We ran r2SCAN and r2SCAN+rVV10 on Ge3Sb2O9 in #176 and found that its electronic permittivity is 3.55, its ionic permittivity is 4.76, its refractive index is 1.88, its birefringence is 0.067, its reflectance below the gap is 0.094 and its electronic polarisability is 22.6 Å³ per formula unit.
When Ag3CuS2 in #88 is calculated with r²SCAN, the highest polar longitudinal frequency is 380 cm-1.